Computed values

r2SCAN meta-GGA predicts that Cl on a Ni site at the Σ7 (321)[-111] symmetric tilt grain boundary of CsCl-structured NiAl (replacing nickel 1.2 Å from the grain-boundary plane, one solute atom for every 0.92 nm²) (remark: not checked against measurements; the solute relaxes over 1 Å off that site) has a segregation energy from a substitutional site in bulk NiAl (negative if bound) of -1.36 eV.